1. Ni3Rh2B2 (C2/m): DFT (r2SCAN) field gradient Vzz (Rh) 0.77 ×10²¹ V/m², field gradient's asymmetry (Rh) 0.65, field gradient Vzz (B) 0.45 ×10²¹ V/m², field gradient's asymmetry (B) 0.56, quadrupole coupling size (B) 0.439 MHz, highest NQR line (B) 0.231 MHz
2. orthorhombic Li2Ti2(PO4)3 (No. 60): r²SCAN+U field gradient Vzz (Li) 0.131 ×10²¹ V/m², field gradient's asymmetry (Li) 0.80, quadrupole coupling size (Li) 0.127 MHz, highest NQR line (Li) 0.070 MHz, field gradient Vzz (Ti) -5.43 ×10²¹ V/m², field gradient's asymmetry (Ti) 0.24
3. tetragonal Sc4RuPd (No. 123): DFT (r2SCAN) field gradient Vzz (Ru) 3.94 ×10²¹ V/m², field gradient's asymmetry (Ru) 0.00, quadrupole coupling size (Ru) 43.9 MHz, highest NQR line (Ru) 13.2 MHz, field gradient Vzz (Pd) -2.34 ×10²¹ V/m², field gradient's asymmetry (Pd) 0.00
4. hexagonal SrRh6SiP3 (No. 187): DFT (r2SCAN) field gradient Vzz (P) 1.95 ×10²¹ V/m², field gradient's asymmetry (P) 0.66